Computed values

Calculations on orthorhombic PbSiGe2 [Pmm2] with PET-OMat-S (machine-learned potential) yield a volume of 27.3 Å³/atom. Calculations on Pt5Ni4Au [P4/mmm] with PET-OMat-S (machine-learned potential) yield a bulk modulus of 204 GPa. Calculations on orthorhombic RbTe [Pbam] (+2.4% axial strain in the [100] direction) with GGA-PBEsol (remark: without LO-TO splitting) yield a highest zone-center phonon frequency of 159 cm-1. Calculations on monoclinic Ca2ScAgS4 [P2/m] (+1.2% axial strain in the [100] direction) with HSE yield a volume of 21.2 Å³/atom. With AM05, we obtain for tetragonal Li4MnTe4 [I-42m] a net magnetic moment of 0.33 μB/atom. With GGA-PBEsol, we obtain for AgZnNbO4 [I-4] (+0.75% biaxial strain in the (001) plane) a mean electron effective mass of 0.61 m_e. Calculations on monoclinic PbN3Br [P21/m] with MS1 yield a volume of 19.0 Å³/atom. Calculations on orthorhombic Fe2CoNi2Ir7 [Cmm2] with GGA-PBEsol yield a net magnetic moment of 0.42 μB/atom.